With HSE06, we obtain for Sr₆AsP₂At₃ in C2/m (+2% axial strain in the [100] direction) a theoretical smallest direct gap of 2.187 eV.
With SevenNet-0 (machine-learned potential), we obtain for CoFeY₂Ge₄ in C2 (C2 site ordering) a volume of 18 Å³ per atom.
With HSE06, we obtain for ZnBe₂BaB₂O₆F₂ in P3̄ a theoretical band gap of 7.1 eV.
With SevenNet-0 (machine-learned potential), we obtain for ZnB₄O₇ in Cmcm a formation energy of -2.3 eV per atom.
Calculations on NaLi2Y3S6 in C2/m with PBEsol yield a lowest optical phonon at the zone centre (negative if imaginary) of 90.41 cm⁻¹.
With PBEsol, we obtain for Cr₄WNb in Pmma a density of 10.25 g/cm³, a mean distance to the nearest neighbour of 2.524 Å, a lattice constant a of 4.799 Å, a lattice constant b of 4.813 Å, a lattice constant c of 6.798 Å and a mean distance from the Nb site to its 16 nearest neighbours of 2.858 Å.
Calculations on In₆ZrHf in P4/nmm with PET-MAD-S 1.6 (machine-learned potential) yield a volume of 22 Å³ per atom.
With HSE06, we obtain for CaNaAuGeS4 in C2 (-3% biaxial strain in the (010) plane) a mean electron effective mass of 0.51 electron masses.